Calculated properties

W5Si3 (I4/mcm) | RPBE (remark: −1.07 eV on another face) | adsorption energy of O by RPBE -1.37 eV
nickel monoxide (NiO) (Fm-3m, No. 225), (100) slab | RPBE | adsorption energy of O by RPBE 1.18 eV | adsorption energy of Cl by RPBE -0.67 eV | adsorption energy of O less that of Cl by RPBE 1.85 eV